First-principles data

cubic ordered ZnSe0.75S0.25 [P-43m], wavelength: 405, thickness: 500, diameter: 20, bias: 1.2, gap: HSE06, bands: semilocal; a photodiode's simulation (drift-diffusion, with HSE06's gap and AMSET on r²SCAN's bands); PD bandwidth: 34.79 GHz; quantum efficiency η at λ = 405 nm: 92 %; bandwidth-efficiency product (BEP): 31.99 GHz; J_sat: 8043.5 A/cm²
monoclinic SbAsSe2S [P21/c], wavelength: 430, thickness: 500, diameter: 20, bias: 1.2, gap: HSE06, bands: semilocal; a photodiode's simulation (drift-diffusion, with HSE06's gap and AMSET on r²SCAN's bands); PD bandwidth: 14.67 GHz; quantum efficiency η at λ = 430 nm: 100 %; bandwidth-efficiency product (BEP): 14.67 GHz; J_sat: 2279.5 A/cm²
tetragonal ordered Ba0.8Sr0.2O [I4/m], wavelength: 248, thickness: 2000, diameter: 80, bias: 5, gap: HSE06, bands: semilocal; a photodiode's simulation (drift-diffusion, with HSE06's gap and AMSET on r²SCAN's bands); PD bandwidth: 1.66 GHz; quantum efficiency η at λ = 248 nm: 100 %; bandwidth-efficiency product (BEP): 1.66 GHz; J_sat: 546.0 A/cm²
monoclinic Y2O3 [C2/m], wavelength: 193, thickness: 2000, diameter: 50, bias: 3, gap: HSE06, bands: semilocal; a photodiode's simulation (drift-diffusion, with HSE06's gap and AMSET on r²SCAN's bands); PD bandwidth: 1.12 GHz; quantum efficiency η at λ = 193 nm: 100 %; bandwidth-efficiency product (BEP): 1.12 GHz; J_sat: 200.8 A/cm²
zincblende GaSb [F-43m], wavelength: 670, thickness: 2000, diameter: 20, bias: 3, gap: HSE06, bands: semilocal; a photodiode's simulation (drift-diffusion, with HSE06's gap and AMSET on r²SCAN's bands); PD bandwidth: 63.00 GHz; quantum efficiency η at λ = 670 nm: 100 %; bandwidth-efficiency product (BEP): 62.99 GHz; J_sat: 7368.4 A/cm²
monoclinic In2Si2O7 [P21/c], wavelength: 248, thickness: 2000, diameter: 80, bias: 5, gap: HSE06, bands: semilocal; a photodiode's simulation (drift-diffusion, with HSE06's gap and AMSET on r²SCAN's bands); PD bandwidth: 0.12 GHz; quantum efficiency η at λ = 248 nm: 83 %; bandwidth-efficiency product (BEP): 0.10 GHz; J_sat: 49.2 A/cm²
BaGe2PN5 [P212121], wavelength: 248, thickness: 2000, diameter: 50, bias: 3, gap: HSE06, bands: semilocal, shift: 0.44; a photodiode's simulation (drift-diffusion from r²SCAN+rVV10 and HSE06, with an input set by hand) (remark: with an input set by hand); PD bandwidth: 1.18 GHz; quantum efficiency η at λ = 248 nm: 33 %; bandwidth-efficiency product (BEP): 0.39 GHz; J_sat: 288.0 A/cm²
hexagonal AuCoO2 [P63/mmc]; a photodiode's simulation (drift-diffusion, with HSE06's gap and AMSET on r²SCAN+U's bands); PD bandwidth: 36.02 GHz; bandwidth-efficiency product (BEP): 36.02 GHz; J_sat: 3104.8 A/cm²; quantum efficiency η at λ = 530 nm: 100 %
triclinic GaLaGeO5 [P-1]; a photodiode's simulation (drift-diffusion, with HSE06's gap and AMSET on r²SCAN's bands); PD bandwidth: 7.94 GHz; bandwidth-efficiency product (BEP): 7.94 GHz; J_sat: 1734.9 A/cm²; quantum efficiency η at λ = 193 nm: 100 %
InS [Pnnm]; a photodiode's simulation (drift-diffusion, with HSE06's gap and AMSET on r²SCAN's bands); PD bandwidth: 2.30 GHz; bandwidth-efficiency product (BEP): 2.30 GHz; J_sat: 152.6 A/cm²; quantum efficiency η at λ = 355 nm: 100 %
cubic RuTeSe [P213], wavelength: 670, thickness: 2500, diameter: 30, bias: 5, gap: HSE06, bands: semilocal; a photodiode's simulation (drift-diffusion, with HSE06's gap and AMSET on r²SCAN's bands); PD bandwidth: 4.57 GHz; quantum efficiency η at λ = 670 nm: 90 %; bandwidth-efficiency product (BEP): 4.11 GHz; J_sat: 1296.6 A/cm²
rhombohedral ordered Hg0.8Zn0.2Br2 [R-3m], wavelength: 355, thickness: 2000, diameter: 50, bias: 3, gap: HSE06, bands: semilocal, shift: 0.22; a photodiode's simulation (drift-diffusion from r²SCAN+rVV10 and HSE06, with an input set by hand) (remark: with an input set by hand); PD bandwidth: 1.22 GHz; quantum efficiency η at λ = 355 nm: 97 %; bandwidth-efficiency product (BEP): 1.19 GHz; J_sat: 190.8 A/cm²
rhombohedral Ga2CaGe2As2 [R-3m], wavelength: 850, thickness: 1000, diameter: 20, bias: 1, gap: HSE06, bands: hse06; a photodiode's simulation (drift-diffusion, with HSE06's gap and carriers and r²SCAN+rVV10's spectrum); PD bandwidth: 28.73 GHz; quantum efficiency η at λ = 850 nm: 89 %; bandwidth-efficiency product (BEP): 25.51 GHz; J_sat: 2319.9 A/cm²
trigonal Y3C2Cl [P-3m1], wavelength: 850, thickness: 600, diameter: 5, bias: 1.2, gap: HSE06, bands: hse06; a photodiode's simulation (drift-diffusion, with HSE06's gap and carriers and r²SCAN's spectrum); PD bandwidth: 13.24 GHz; quantum efficiency η at λ = 850 nm: 100 %; bandwidth-efficiency product (BEP): 13.23 GHz; J_sat: 14109.6 A/cm²
SrPb4Te5 [Immm], wavelength: 850, thickness: 600, diameter: 5, bias: 1.2, gap: HSE06, bands: hse06; a photodiode's simulation (drift-diffusion, with HSE06's gap and carriers and r²SCAN+rVV10's spectrum); PD bandwidth: 39.25 GHz; quantum efficiency η at λ = 850 nm: 100 %; bandwidth-efficiency product (BEP): 39.25 GHz; J_sat: 29976.9 A/cm²
triclinic ordered Sb2Se0.75S2.25 [P-1]; a photodiode's simulation (drift-diffusion, with HSE06's gap and AMSET on r²SCAN's bands); PD bandwidth: 7.02 GHz; bandwidth-efficiency product (BEP): 7.02 GHz; J_sat: 4621.2 A/cm²; quantum efficiency η at λ = 430 nm: 100 %